compound, case, theory, remark, total in-plane IR intensity per cell (both components added) [km/mol]
α-cristobalite SiO2(101) with 4.9 single silanols per nm², "band of the torsion of OH bonded to Si (one mode per cell) at the reacting site after the step Mg-O-H* + Hf(NMe2)4 → Mg-O-Hf(NMe2)3* + HNMe2 (earlier: MgCp2 binds at O-H and loses Cp as CpH, then H2O replaces the grafted group's Cp with OH, releasing CpH), 1.6 nm² cell", DFT (PBEsol), "not checked against measurements; the product may have lower forms; rough, from few k-points", 120